Ta2N in P-31m, (10-10) surface, 13.7 Å film / r2SCAN / theoretical band gap 0.00 eV; vs lab value: bulk Ta2N (phase not stated): band gap 0 eV (metallic, no gap)
rock-salt YN in Fm-3m / AM05 (remark: doubtful: the gap is so narrow that the bands may be crossed or inverted) / theoretical band gap 0.13 eV; vs lab value: band gap 1.5 eV